DFT results

DD-PBE0 on HSE06 geometries gives substitutional silver on the silicon site in 4H-SiC (4H polytype, charge -1, spin 1, on the hexagonal site of Si, about C3v symmetry, nucleus: Si with 4 C at 1.81 to 1.90 Å, 3.31 Å from the atom with the most spin, mean of 3 alike) (remark: the isotropic part lacks core polarization) an isotropic ²⁹Si hyperfine coupling a of -4.37 MHz and an axial ²⁹Si hyperfine coupling b (A∥ = a + 2b) of -0.49 MHz.